First-principles data

## Ru(cyclo[C(CHCH3)CHCHCHCH]) adsorbed on Ru/Si-terminated CsCl-type RuSi(110)
r²SCAN+rVV10//rev-vdW-DF2 results
remark: the same calculation in rev-vdW-DF2 missed its lab check
formation energy (reference species: Ru(s), CH4(g), H2(g)): 7.77 eV

## an O vacancy holding two H in amorphous Ga-Zn oxide (Ga:Zn = 1:1), mean over sites, Fermi level at the conduction band minimum, against ½O2 and ½H2
HSE06 (relaxed in HSE06) results
remark: a learned potential made the glass; not checked against measurements
formation energy of the defect in the +2 charge state: 4.11 eV
formation energy of the defect in the 0 charge state: 4.01 eV